Simulation summary

We ran CCSD(T)//ωB97X-D3(BJ) on the protolytic elimination of HCl from ZrCl2I2 + HI to form ZrClI3 in the gas phase (remark: the same calculation in ωB97M-V missed its lab check on transition metals' reaction enthalpies) and found that its ΔH_rxn at 298 K is 6.8 kJ mol⁻¹. We ran r²SCAN on C on O's site next to Ti on Ga's site in beta-Ga2O3 [C2/m] (charge +1, on the O site with 3 Ga at 1.84 to 1.94 Å and the Ga site with 6 O at 1.94 to 2.07 Å) (remark: such values missed their lab check) and found that its mean O 1s BE shift vs. defect-free bulk in the initial-state approximation (2 atoms 2.2 Å from the defect centre, lower-valued of 2 groups at this distance) is 0.35 eV, its initial-state O 1s core-level binding energy shift relative to the pristine crystal for an atom 2.2 Å from the defect center (higher value of 2 inequivalent site types at that distance) is 2.54 eV, its initial-state contribution to the O 1s XPS binding-energy shift from the pristine crystal, averaged over 2 atoms 2.4 Å from the defect centre is 0.80 eV, its initial-state shift in O 1s core-electron binding energy (ΔCEBE) from its perfect-crystal value, for a single atom 2.9 Å from the defect center is 0.39 eV, its initial-state shift in O 1s core-electron binding energy (ΔCEBE) from its perfect-crystal value, for a single atom 3.7 Å from the defect center is 0.14 eV and its initial-state shift in O 1s core-electron binding energy (ΔCEBE) from its perfect-crystal value, for a single atom 3.8 Å from the defect center is 0.14 eV. We ran r2SCAN molecular dynamics on the recoil ejection of In from the surface of bare bixbyite In2O3(111) (kick 25° from the outward normal at a random open azimuth to the In atom, which has 5 In-O bonds to the surface and lies 0.87 Å below the highest atom, 1.78 nm² cell at 0 K, one trajectory after a recoil of 17.47 eV) and found that its potential energy change at 88.96 fs is 9.39 eV, its potential energy change at 108.15 fs is 10.45 eV, its potential energy change at 125.82 fs is 11.12 eV, its potential energy change at 146.82 fs is 11.73 eV and its potential energy change at 170.82 fs is 12.16 eV. When the 36 Ga atoms in amorphous indium gallium zinc oxide with an atomic ratio of In:Ga:Zn = 2:3:1 (defect-free, quenched sample 5) is calculated with r²SCAN (remark: not checked against measurements; a learned potential made the glass), the average initial-state Ga 1s binding energy shift of the 23 atoms coordinated by 4 O, relative to the average over all Ga atoms is -0.02 eV and the average initial-state Ga 1s binding energy shift of the 13 atoms coordinated by 5 O, relative to the average over all Ga atoms is 0.03 eV. We ran HISS on the C-vacancy pair (C_Si–V_N) in beta-Si3N4 [P63/m, #176] (on the N site with 3 Si neighbours at a mean 1.73 Å, net spin 0 μB at charge +3 and 1 μB at charge +2) (remark: one charge is never the lowest (negative U); this method missed its lab check) and found that its (3+/2+) level relative to the valence band maximum is 1.80 eV and its (3+/2+) level's depth below the conduction band minimum is 4.82 eV. We ran r2SCAN with semicore states on an O atom (bonded to 1 In and 2 Zn at 1.93 to 2.03 Å) in amorphous InZnO_x (In/Zn = 1/3) (defect-free, quenched sample 5) (remark: such values missed their lab check; a learned potential made the glass; the sign means little, as η is near 1) and found that its oxygen-17 quadrupolar coupling C_Q is -4.83 MHz. When TaAl3 [I4/mmm] (D022 structure, in biaxial tension in (110), equal strains in the plane, free along its normal) is calculated with r²SCAN, the separation of the tantalum–aluminum neighbours most extended by the load when biaxially strained by 0% is 2.710 Å, the separation of the tantalum–aluminum neighbours most extended by the load when biaxially strained by 0.8% is 2.732 Å, the separation of the tantalum–aluminum neighbours most extended by the load when biaxially strained by 2% is 2.764 Å, the separation of the tantalum–aluminum neighbours most extended by the load when biaxially strained by 4% is 2.819 Å, the separation of the tantalum–aluminum neighbours most extended by the load when biaxially strained by 6% is 2.873 Å and the separation of the tantalum–aluminum neighbours most extended by the load when biaxially strained by 8% is 2.927 Å. When vacancy-mediated Ag diffusion in AlOs [Pm-3m, #221] (on Al's site, paired with a vacancy of Al) is calculated with r²SCAN (remark: in the lowest pair an atom of Os has filled the Al vacancy and left its own site empty), the silver Bader net charge in the minimum-energy state is -0.16 e, the m_Ag, lowest-energy state is 0 μB, the relaxation volume Ω_rel of the lowest-energy state is 2.2 Å3, the shortest Ag-Os distance in the lowest-energy state is 2.62 Å and the shortest Ag-Al distance in the lowest-energy state is 2.82 Å.